DFT results

At the rMS-RPBEl level, BaMgS2O8 (R-3) (remark: doubtful: it includes the strain energy of another functional's geometry) shows a ΔE_f of -2.0 eV per atom. At the hybrid DFT (HSE06) level, BaPt2GeBi (100) (P21/m) (d_slab = 19.1 Å) (remark: doubtful: it includes the strain energy of another functional's geometry) shows a surface energy of 0.7 J/m^2.